| Crystal | Method | Remark | Work per unit area to separate the interface into two free surfaces [J m-2] |
|---|---|---|---|
| BaF2(110) with a TiSe(10-10) overlayer | r2SCAN+rVV10 | this method failed a lab check: work of separation | 0.20 |